Computed values

Q: What does PBEsol0+SOC give for trigonal CaCdO$_2$ in P3$_1$21, #152?
A: The B$_0$ is 101 GPa.

Task: estimate the GGA-PBEsol result for Al7P2As2Sb3 in R3m.
Answer: formation energy per atom -0.28 eV per atom

Task: estimate the GGA-PBEsol result for trigonal NbVW in P$\bar{3}$m1, #164.
Answer: aggregate shear-wave velocity V$_S$ 2.064 km/s and elastic-constant Debye temperature T$_D$ 279.8 K

Task: estimate the HSE result for tetragonal CoNiSi$_2$Zr in I$\bar{4}$m2, #119.
Answer: B$_0$ 173 GPa